DFT results

Calculations on tetragonal ordered PbS0.2Se0.6Te0.2 [I4mm] (ε_[001] = -1.5%, uniaxial) with r2SCAN yield an E_strain of 1.202 meV/atom and a stress along the uniaxial loading direction (positive for tension) of -0.828 GPa.
Calculations on MgAl2O4 spinel [Fd-3m] ((110)-plane biaxial strain: -2%) with HSE06+BSE yield a real part of the complex refractive index at 589 nm with excitonic effects of 1.768. Measurements on unstrained MgAl2O4 (spinel, Fd-3m) find a refractive index of 1.717 (at 589 nm, natural).
Calculations on A15 V3Sb with AM05 (remark: doubtful: the average over energy may be far from the value at the Fermi level itself, and can even change the other way) yield an electronic density of states near the Fermi level (within about 0.2 eV) of 0.633 states/eV per atom.
With PBEsol, we obtain for Sn2GeSi [Fmm2] an incompressibility of 50 GPa.